Crystal; Symmetry; System; Method; Remark; Result
the gas-phase dissociative ionization e⁻ + SnMe2F → SnMe2 + F⁺ + 2 e⁻; -; -; CCSD(T)//ωB97X-D3(BJ); not checked against measurements; thermodynamic energy threshold E_thr at 0 K 21.34 eV
anatase polymorph of TiO₂ doped substitutionally with 1 Mg (for Ti) and interstitially with 2 H per 8 formula units; -; stress-free P1 cell, most stable atomic arrangement found, axes from the ideal anatase lattice (a ≤ b), evaluated for a single domain at 0 K with strain clamped; DFT (LDA); the same calculation in r2SCAN+rVV10 missed its lab check; "average total (electronic + ionic) dielectric constant 37.8; static k-value in the a direction 45.3; static relative permittivity along the b axis 46.4; c-axis static dielectric constant 21.6"
gaseous TaF5(NH3); -; name: amminepentafluorotantalum; B2GP-PLYP-D3(BJ)//ωB97X-D3(BJ); not checked against measurements; "vertical IP 13.64 eV; adiabatic ionization energy (AIE) with the cation as a loose complex of fragments 10.67 eV; EA (adiabatic) 0.30 eV; anion vertical detachment energy 1.12 eV"
Ta(N(CH3)2)4(NH3) adsorbed on N-terminated ε-TaN(10-11); -; -; rev-vdW-DF2; some starts fell apart, so it may be short-lived; "total net Bader charge summed over the adsorbate atoms 0.15 e; work function change upon adsorption at one adsorbate per 1.96 nm² -1.04 eV; highest adsorbate normal-mode frequency (harmonic approximation) 3447 1/cm"
lone scandium adatom on suspended monolayer graphene with a carbon monovacancy; -; activated state for permeation through the membrane; r2SCAN+rVV10; -; "normal distance to the central plane of the 2D layer 0.04 Å; atoms-in-molecules (AIM) charge on Sc 1.73 e; Hirshfeld magnetic moment of Sc 0.13 μ_B; total magnetization 1 μ_B; closest Sc–C distance 1.94 Å; deformation energy of the sheet 3.98 eV"
InGaZnO4; P2/m; S on O's site, Ga and Zn ordered in rows, charge +1, spin 1/2, on the O site with 2 Ga and 2 Zn at a mean 2.03 Å, about Cs symmetry, nucleus: O with 1 Zn at 1.95 Å and 3 In at 2.17 to 2.18 Å, 2.94 Å from the atom with the most spin; r2SCAN on HSE06 geometries; "this charge is never the stable one; in a test radical the isotropic part was over 25% off the all-electron value"; "¹⁷O Fermi contact term -18.5 MHz; A_dip(¹⁷O) (A∥ = A_iso + 2A_dip) -13.0 MHz"
the reaction Al(N(CH3)2)2(Cp)* → Al(N(CH3)2)2* + (Cp)* on Al/Co-terminated CoAl(110); -; -; harmonic transition-state theory on r2SCAN+rVV10//rev-vdW-DF2; "the same calculation in rev-vdW-DF2 missed its lab check on barriers; the energy of spin polarization is rev-vdW-DF2's; the slab's lower magnetic state isn't used"; "log₁₀(k_−1/s⁻¹), reverse step, per site with θ = 1 for each reacting adsorbate, T = 300 °C 9.9; log10 γ at 300 °C, γ = reaction probability per gas-surface collision 0.0"
Sn-substituted anatase TiO₂ (1 Sn on Ti sites per 8 formula units); -; relaxed to zero stress, P-42m symmetry; r2SCAN+rVV10; not checked against measurements; "average length of the bonds to titanium 1.949 Å; shortest Ti–ligand distance 1.904 Å; ECN of Ti 5.9; Δr_max(Ti) from the ideal site 0.07 Å; average length of the bonds to tin 2.032 Å; shortest Sn–ligand distance 2.014 Å"
extra aluminum atom in porous organosilicate glass (SiCOH) with a 2:3 methyl-to-Si ratio; -; for q = +1, averaged over cells with only the lowest-energy site of each counted; DFT-r2SCAN; the glass is a bond-switching model; "atoms-in-molecules (AIM) charge on Al 2.42 e; total magnetization 0 μ_B"
cubic intermetallic NiAl; Pm-3m; (211) cleavage, cleavage across an interplanar gap of 1.17 Å, exposing Ni and Al atoms on each side; r2SCAN+rVV10 on r2SCAN geometries; not checked against measurements; "ideal work of separation to form two surfaces relaxed with (1×1) periodicity 4.85 J/m²; rigid decohesion energy (sum over both surfaces, no relaxation) 5.14 J/m²; peak cohesive stress in unrelaxed cleavage, approximated by the stress at r2SCAN's peak-stress opening 29.9 GPa"
pristine Cu(111); -; "surface Cu atom (bonded to 9 Cu, and to Si of the adsorbate; level with the adsorbate-free surface's top heavy atom; one of 3 alike) beside reacted SiCl2 (split into ClSi (on Cu) and Cl (on Cu)), surface concentration Γ = 1.14 nm⁻²"; r2SCAN+rVV10; other products may be lower; "Cu-Cu bond length (min) 2.47 Å; largest bonded Cu–Cu distance 2.65 Å; Cu–Si(ads) bond length 2.25 Å"
CH3C(O)CHC(CH2)O adsorbed on Ni/Si-terminated NiSi(010) (axes b < a < c); -; -; optB88-vdW//rev-vdW-DF2; the same calculation in rev-vdW-DF2 missed its lab check; E_form (ref. CH₄(g), H₂O(g), H₂(g)) 2.86 eV